| Compound | Space group | Method | Remark | Computed bandgap energy [eV] | experiment |
|---|---|---|---|---|---|
| ZrS2Br2 | P-1, #2 | HSE06+D3 | - | 2.2 | - |
| YPt2 | P63/mmc, #194 | r²SCAN | - | 0.0 | YPt2 (C15, Fd-3m): band gap 0 eV (a metal, no gap) |
| orthorhombic GeS | - | HSE06 | - | 1.7 | band gap 1.6 eV |
| Pb2PdF6 | C2/m, #12 | HSE06 | - | 3.7 | - |
| La3Te2I2 | R-3m, #166 | vdW-DF3-opt2 | - | 0.0 | - |
| CaInAlTe4 | P4/nbm | HSE06 | - | 1.2 | - |
| Hg4Se3S5O28 | P1, #1 | HSE06+D3 | - | 4.0 | - |
| Sr2Bi2S5 | P-3m1, #164 | DD-RSH-CAM with spin-orbit coupling | - | 1.4 | - |
| Li2Ce4N4Se3 | R-3m, #166 | r²SCAN+rVV10 | - | 1.2 | - |
| ScBeAlC2 | P3m1, #156 | HSE06 | - | 1.0 | - |
| Co2Al5 | P63/mmc, #194 | r²SCAN | - | 0.0 | - |
| TiCoCuSn | F-43m | HSE06 | - | 0.0 | - |
| scheelite-type PbMoO4 | - | r²SCAN | - | 3.0 | - |
| Ca3SiO5 | P4/ncc, #130 | r²SCAN | - | 4.7 | - |
| PrFeSi3 | I4mm, #107 | r²SCAN | 4f levels left out | 0.0 | - |
| ScV2Al20 | Fd-3m | r²SCAN | - | 0.0 | - |